Calculated properties

α-PbO2-type MgF₂; PET-MAD-S 1.6+D3(BJ) (machine-learned potential); energy relative to the rutile structure: 4.70 meV/atom